Simulation summary

1. TiZrN [Pmmn, no. 59]: phonons alone in r2SCAN, at 300 K conduction-electron mean free path at 300 K calculated with r2SCAN plus any correction for spin-orbit interaction 3.4 nm, resistivity due to phonon scattering at 300 K, calculated with the r2SCAN functional and any correction for spin-orbit interaction 41.01 uOhm cm
2. In₃ScNa₂Te₆ [R3̄m, no. 166]: the Boltzmann equation for a metal (on r2SCAN's electron-phonon coupling, with PBEsol's spin-orbit correction) conduction-electron mean free path at 300 K calculated with r2SCAN plus any correction for spin-orbit interaction 11.1 nm, resistivity due to phonon scattering at 300 K, calculated with the r2SCAN functional and any correction for spin-orbit interaction 62.83 uOhm cm, r2SCAN resistivity of a square wire of width 8 nm at 300 K, including any spin-orbit correction 66.9 uOhm cm, Drude momentum relaxation time of electrons at 300 K in r2SCAN, with any spin-orbit coupling correction included 11.4 fs, maximum-to-minimum directional resistivity ratio 61.17, electron-phonon resistivity at 300 K along the direction of highest conductivity 42.23 uOhm cm
3. Ta₅As₄ [I4/m, no. 87]: the Boltzmann equation for a metal (on r2SCAN's electron-phonon coupling, with PBEsol's spin-orbit correction) conduction-electron mean free path at 300 K calculated with r2SCAN plus any correction for spin-orbit interaction 5.6 nm, resistivity due to phonon scattering at 300 K, calculated with the r2SCAN functional and any correction for spin-orbit interaction 64.67 uOhm cm, r2SCAN resistivity of a square wire of width 8 nm at 300 K, including any spin-orbit correction 55.8 uOhm cm, Drude momentum relaxation time of electrons at 300 K in r2SCAN, with any spin-orbit coupling correction included 14.1 fs, maximum-to-minimum directional resistivity ratio 2.76, electron-phonon resistivity at 300 K along the direction of highest conductivity 37.19 uOhm cm
4. Re₂VTa₂ [P4/mmm, no. 123]: the Boltzmann equation for a metal (on r2SCAN's electron-phonon coupling, with PBEsol's spin-orbit correction) conduction-electron mean free path at 300 K calculated with r2SCAN plus any correction for spin-orbit interaction 33.4 nm, resistivity due to phonon scattering at 300 K, calculated with the r2SCAN functional and any correction for spin-orbit interaction 5.68 uOhm cm, r2SCAN resistivity of a square wire of width 8 nm at 300 K, including any spin-orbit correction 24.7 uOhm cm, Drude momentum relaxation time of electrons at 300 K in r2SCAN, with any spin-orbit coupling correction included 44.0 fs, maximum-to-minimum directional resistivity ratio 2.07, electron-phonon resistivity at 300 K along the direction of highest conductivity 4.70 uOhm cm
5. Ti₂CN [P4/mmm, no. 123]: phonons alone in r2SCAN, at 300 K conduction-electron mean free path at 300 K calculated with r2SCAN plus any correction for spin-orbit interaction 6.7 nm, phonon contribution to the electrical resistivity at 300 K 15.39 uOhm cm
6. Al₅Pd₄La₂ [Fmmm, no. 69]: phonons alone in r2SCAN, at 300 K conduction-electron mean free path at 300 K calculated with r2SCAN plus any correction for spin-orbit interaction 6.6 nm, phonon contribution to the electrical resistivity at 300 K 32.63 uOhm cm
7. WMo [Cmmm]: the Boltzmann equation for a metal (on r2SCAN's electron-phonon coupling, with PBEsol's spin-orbit correction) conduction-electron mean free path at 300 K calculated with r2SCAN plus any correction for spin-orbit interaction 15.6 nm, resistivity due to phonon scattering at 300 K, calculated with the r2SCAN functional and any correction for spin-orbit interaction 5.70 uOhm cm, r2SCAN resistivity of a square wire of width 8 nm at 300 K, including any spin-orbit correction 15.3 uOhm cm, Drude momentum relaxation time of electrons at 300 K in r2SCAN, with any spin-orbit coupling correction included 14.9 fs, maximum-to-minimum directional resistivity ratio 1.01, electron-phonon resistivity at 300 K along the direction of highest conductivity 5.68 uOhm cm
8. AsTeSe₄ [C2/m, no. 12]: the Boltzmann equation for a metal (on r2SCAN's electron-phonon coupling, with PBEsol's spin-orbit correction) conduction-electron mean free path at 300 K calculated with r2SCAN plus any correction for spin-orbit interaction 3.5 nm, resistivity due to phonon scattering at 300 K, calculated with the r2SCAN functional and any correction for spin-orbit interaction 81.92 uOhm cm, r2SCAN resistivity of a square wire of width 8 nm at 300 K, including any spin-orbit correction 88.3 uOhm cm, Drude momentum relaxation time of electrons at 300 K in r2SCAN, with any spin-orbit coupling correction included 6.8 fs, maximum-to-minimum directional resistivity ratio 2.10, electron-phonon resistivity at 300 K along the direction of highest conductivity 65.89 uOhm cm
9. ε-SnCu₃ [Pmmn, no. 59]: the Boltzmann equation for a metal (on r2SCAN's electron-phonon coupling, with PBEsol's spin-orbit correction) conduction-electron mean free path at 300 K calculated with r2SCAN plus any correction for spin-orbit interaction 16.0 nm, phonon contribution to the electrical resistivity at 300 K 6.39 uOhm cm, r2SCAN resistivity of a square wire of width 8 nm at 300 K, including any spin-orbit correction 15.9 uOhm cm, Drude momentum relaxation time of electrons at 300 K in r2SCAN, with any spin-orbit coupling correction included 13.9 fs, maximum-to-minimum directional resistivity ratio from r2SCAN with any spin-orbit coupling correction 1.31, minimum over directions of the phonon-limited resistivity ρ at 300 K (r2SCAN, with SOC correction if any) 5.58 uOhm cm [experimental value: SnCu3 (ε, orthorhombic, Cmcm): resistivity 8.8 μΩ cm]
10. AlBe₆CuLi [R3m, no. 160]: phonons alone in r2SCAN, at 300 K conduction-electron mean free path at 300 K calculated with r2SCAN plus any correction for spin-orbit interaction 12.0 nm, phonon contribution to the electrical resistivity at 300 K 16.50 uOhm cm
11. MgSc₂O [R3̄m, no. 166]: phonons alone in r2SCAN, at 300 K conduction-electron mean free path at 300 K calculated with r2SCAN plus any correction for spin-orbit interaction 4.6 nm, resistivity due to phonon scattering at 300 K, calculated with the r2SCAN functional and any correction for spin-orbit interaction 49.83 uOhm cm
12. Cu₂BaKSb₂ [P4mm, no. 99]: the Boltzmann equation for a metal (on r2SCAN's electron-phonon coupling, with PBEsol's spin-orbit correction) conduction-electron mean free path at 300 K calculated with r2SCAN plus any correction for spin-orbit interaction 4.2 nm, resistivity due to phonon scattering at 300 K, calculated with the r2SCAN functional and any correction for spin-orbit interaction 79.35 uOhm cm, r2SCAN resistivity of a square wire of width 8 nm at 300 K, including any spin-orbit correction 77.1 uOhm cm, Drude momentum relaxation time of electrons at 300 K in r2SCAN, with any spin-orbit coupling correction included 10.8 fs, maximum-to-minimum directional resistivity ratio 9.35, electron-phonon resistivity at 300 K along the direction of highest conductivity 55.73 uOhm cm